DFT (PBEsol) gives an ordered Ga$_{0.4}$Al$_{0.6}$P(010) slab (space group Cm, #8) (7.7 Å thick layer) a computed E$_{g}$ (direct) of 1.474 eV.

r2SCAN+D3(BJ) gives monoclinic In4TeSeS2 (space group Cm, #8) a ΔE$_{f}$ of -0.6 eV atom⁻¹.

r2SCAN meta-GGA gives a Li$_{2}$PdGa(110) slab (space group F$\bar{4}$3m, #216) (12.8 Å thick layer) a DOS near E$_{F}$ (about ±0.2 eV) of 0.410 states/eV per atom.

PBE+D3(BJ) predicts that ordered WS$_{1.75}$Te$_{0.25}$ (space group Cm, #8) has an average electron effective mass of 0.54 m_0.

r2SCAN meta-GGA gives the (0001) surface of Li3Ga2 (space group R-3m) (9.2 Å film) a workfunction of 4.3 eV.

r2SCAN meta-GGA gives the (110) surface of MnPd2Li (space group Fm-3m) (4.3 Å film) a workfunction of 4.1 eV.

DFT-LDA gives MnCoNi2 (space group Pmmm) (remark: not the ground state) an average Fermi velocity of 1.824 10⁵ m/s, a spin polarisation of the electronic states near the Fermi level of 6.10 % and a largest on-site spin moment of 1.603 μB.

r2SCAN meta-GGA predicts that neutral interstitial H in cubic tantalum(IV) carbide (calculated in a cell of 32 atoms) has a DOS near E$_{F}$ (about ±0.4 eV) of 0.276 states/eV per atom.

DFT (PBEsol) gives a PtNiAl$_{2}$(100) slab (space group I4/mmm, #139) (8.3 Å thick layer) a surface energy σ of 1.5 J/m^2.

DFT (PBEsol) predicts that ordered Ta$_{0.5}$Nb$_{0.5}$N (space group P$\bar{6}$m2, #187) has a single-crystal elastic constant C33 of 833.0 GPa and a single-crystal elastic constant C44 of 244.8 GPa.

SevenNet-0 (machine-learned potential) gives Pb$_{3}$HfZrTiO$_{9}$ (space group P3m1, #156) a single-crystal elastic constant C11 of 194.9 GPa, a single-crystal elastic constant C12 of 110.7 GPa, a single-crystal elastic constant C13 of 68.21 GPa, a single-crystal elastic constant C33 of 181.2 GPa, a single-crystal elastic constant C44 of -30.74 GPa and a highest Gamma-point phonon wavenumber of the calculated cell of 767.4 cm^-1.

AM05 gives a Fe$_{2}$Co(010) slab (space group Fmmm, #69) (6.0 Å thick layer) a workfunction of 4.6 eV.

HSE06@PBE gives a MgZn$_{2}$Te$_{3}$(11$\bar{2}$0) slab (space group P3m1, #156) (6.5 Å thick layer) a VBM depth below vacuum of 5.9 eV.

DFT-LDA predicts that a CrCS(100) slab (space group Pmn2$_{1}$, #31) (5.8 Å thick layer) (remark: doubtful: the cells may differ in a second way, such as a distortion that only some of them made, so their differences needn't come from the stated change) has a workfunction of 5.0 eV.

DFT-LDA gives an isolated sheet of ordered GeTe$_{0.5}$Se$_{0.5}$ a directionally averaged hole effective mass (harmonic mean) of 0.187 m_0 and a ΔE$_{mix}$ vs. isostructural 2D GeTe and 2D GeSe of 10.29 meV/atom.

DFT (PBE) predicts that an ordered GaP$_{0.4}$As$_{0.6}$(11$\bar{2}$0) slab (space group R3m, #160) (4.0 Å thick layer) has a surface energy σ of 0.5 J/m^2.

HSEsol predicts that a (111)-oriented surface of cesium chlorostannate (Cs$_{2}$SnCl$_{6}$) (space group Fm$\bar{3}$m, #225) (5.8 Å thick layer) has a computed E$_{g}$ (direct) of 4.287 eV. As measured, bulk Cs2SnCl6 (vacancy-ordered double perovskite, Fm-3m) has a band gap of 3.9 eV.

DFT (PBEsol) predicts that a neutral Ir vacancy (site 1 of 2) in Ir$_{4}$ZnAlB$_{4}$ (space group C2/m, #12) (relative to the pure elements, supercell of 30 atoms) has a defect formation energy of 2.9 eV.

DFT (PBE) gives a (110)-oriented surface of periclase (magnesium monoxide) (10.4 Å thick layer) (remark: doubtful: it includes the strain energy of another functional's geometry) a surface energy σ of 2.2 J/m^2. When MgO (Fm-3m) is measured, the surface energy is 1.2 J/m² (298 K).

SevenNet-0 (machine-learned potential) predicts that Cs2Pb2ICl3Br2 (space group Fmmm) has a compression modulus of 20 GPa.

PET-OMat-S (machine-learned potential) predicts that YInN$_{2}$ (space group P4/mmm, #123) has a volume per atom of 14 Å³ per atom.

DFT (PBE) predicts that Al$_{5}$GaP$_{3}$As$_{3}$ (space group P31m, #157) has a directionally averaged hole effective mass (harmonic mean) of 0.313 m_0, a shear modulus (VRH average) of 42.33 GPa, an E$_{VRH}$ of 106.5 GPa, a highest Gamma-point phonon wavenumber of the calculated cell of 405.2 cm^-1, an alloy formation enthalpy from the P3m1 parent compounds Ga$_{2}$PAs and Al$_{2}$PAs of 4.587 meV/atom and a Poisson's ratio ν$_{H}$ in the Hill approximation of 0.258.

DFT (PBEsol) gives a CsCl-type CoFe(110) slab (7.9 Å thick layer) a surface energy σ of 2.7 J/m^2.

PBE+D3(BJ) gives a Cd dopant on an In site (site 2 of 4) in ordered InSe$_{0.75}$S$_{0.25}$ (space group P3m1, #156) (1-in-16 replacement) (remark: doubtful) a net spin magnetization integrated over the cell of 0.203 μB and a largest on-site spin moment of 0.016 μB.

PBE+D3(BJ) predicts that an isolated sheet of bulk Janus 3R-MoSSe (thickness 1 layer) has a cleavage energy of 0.6 J/m^2.

DFT (PBEsol) predicts that a (001)-oriented surface of barium monosilicide (BaSi) (space group Cmcm, #63) (10.2 Å thick layer) has a nearest-neighbor distance averaged over all atoms of 2.871 Å, a film thickness measured between the outermost atomic centers of 8.857 Å and a minimum distance between any two atoms of 2.376 Å.

DFT (PBE) gives an Al$_{6}$As$_{4}$SbP(010) slab (space group Cm, #8) (12.3 Å thick layer) a VBM depth below vacuum of 5.2 eV.

DFT-LDA gives ordered CdS$_{0.2}$Te$_{0.8}$ (space group Imm2, #44) a volume per atom of 31 Å³ per atom.

DFT (PBEsol) predicts that an ordered Cd$_{0.5}$Zn$_{0.5}$S(11$\bar{2}$0) slab (space group R3m, #160) (5.9 Å thick layer) has an electron affinity (EA) of 3.9 eV.

DFT-LDA gives the (100) surface of Pb2SSe (space group Pmn21) (6.4 Å film) an electron affinity (EA) of 4.2 eV.

r2SCAN meta-GGA gives ordered BaSn$_{2.5}$Ge$_{0.5}$ (space group Amm2, #38) a DOS near E$_{F}$ (about ±0.4 eV) of 0.396 states/eV per atom.

DFT (PBEsol) gives a LiMgPtSn(110) slab (space group F$\bar{4}$3m, #216) (6.8 Å thick layer) a nearest-neighbor distance averaged over all atoms of 2.701 Å, a film thickness measured between the outermost atomic centers of 5.512 Å and a minimum distance between any two atoms of 2.622 Å.